First-principles data

tetragonal Pd6GaGe (P4/mmm, no. 123) / DFT-r2SCAN / optical reflectivity R at 450 nm 64 % / optical reflectivity R at 550 nm 68 % / optical reflectivity R at 633 nm 65 % / optical reflectivity R at 650 nm 65 %